Simulation summary

gas-phase proton-transfer reaction WH(O)₂Cl + H₂ → WH₂(O)₂ + HCl / transition-state theory with Eckart tunneling on ωB97M-V//ωB97X-D3(BJ) (remark: this method missed its lab check on rates) / log10(k$_{∞}$/cm³ molecule⁻¹ s⁻¹) at 100 °C -31.3 / log10(k$_{∞}$/cm³ molecule⁻¹ s⁻¹) at 200 °C -27.3 / log10(k$_{∞}$/cm³ molecule⁻¹ s⁻¹) at 300 °C -24.7 / log10(k$_{∞}$/cm³ molecule⁻¹ s⁻¹) at 400 °C -22.8
amorphous In-Ga-Zn oxide (In:Ga:Zn = 5:1:6), O atom (bonded to 1 In, 1 Ga and 2 Zn; 3.38 Å from the defect) at an O vacancy (charge +2; the missing O was bonded to 4 Zn; nearest metals Zn at 2.0 Å, Zn at 2.1 Å, Zn at 2.1 Å, Zn at 2.3 Å and Ga at 3.3 Å) / DFT-r2SCAN (remark: not checked against measurements; a learned potential made the glass; without the cell's charged background, about 0.2 eV higher per unit of positive charge; with the core hole its sign may differ) / initial-state chemical shift of the O 1s binding energy from its mean in the defect-free film -0.31 eV / O 1s binding energy shift in the initial-state approximation, relative to the same atom without the defect -0.18 eV